Simulation summary

Formula	Symmetry	System	Method	Remark	Result
AlN	P6$_{3}$mc, no. 186	substitutional Ge on the Al site at a pure-edge threading dislocation (b = a), Burgers vector 1/3⟨11-20⟩, line along [0001], glide plane (1-100), core structure: 4 ring, one defect per 10.0 Å of line	DFT-r2SCAN	not checked against measurements	charge transition level ε(+1/0) at the dislocation core, relative to the bulk VBM 1.86 eV; charge transition level ε(0/-1) at the dislocation core, relative to the bulk VBM 2.03 eV; ε(+1/-1) − E$_{VBM}$ in the bulk 4.15 eV
SiC	P6$_{3}$mc, no. 186	substitutional Nb on the Si site at the C core of the basal 90° Shockley partial dislocation, 4H polytype, Burgers vector 1/3⟨1-100⟩, line along ⟨11-20⟩, glide plane (0001), core structure: glide set, with the double-period reconstruction, one defect per 12.3 Å of line	DFT-r2SCAN	not checked against measurements; an electronic state is unsure	charge transition level ε(+1/-1) at the dislocation core, relative to the bulk VBM 1.01 eV; ε(+1/0) − E$_{VBM}$ in the bulk 1.78 eV; ε(0/-1) − E$_{VBM}$ in the bulk 2.43 eV